Compound	Space group	lab value	Functional	Result
Ba2HgZnO2Se2	P3m1, #156	-	r²SCAN	nearest neighbours (Zn–O) 1.88 Å; nearest neighbours (Hg–O) 2.18 Å; nearest neighbours (Ba–O) 2.55 Å; nearest neighbours (Zn–Se) 2.60 Å; nearest neighbours (Hg–Se) 2.69 Å
inverse spinel MgFe2O4	Imma, #74	MgFe2O4 (spinel, Fd-3m): saturation moment per atom 0.157 μB (0 K)	r2SCAN+U	net magnetic moment 0.00 μB per atom